When a Zn atom (bonded to 4 O; 2.47 Å from the defect) at interstitial H (charge +1; as a hydroxyl; nearest metals Ga at 2.4 Å, Zn at 2.5 Å, Zn at 2.6 Å, In at 2.9 Å and Zn at 2.9 Å) in amorphous InGaZnO4 (cooled at 270 K/ps) is calculated with r2SCAN meta-GGA (remark: not checked against measurements; a learned potential made the glass; includes a lasting rearrangement of the glass; without the cell's charged background, about 0.2 eV higher per unit of positive charge; with the core hole its sign may differ), the Zn 1s binding energy shift without final-state effects, relative to the Zn average in the defect-free film is 0.28 eV and the initial-state Zn 1s core-level binding energy shift relative to the same atom in the defect-free structure is 0.24 eV.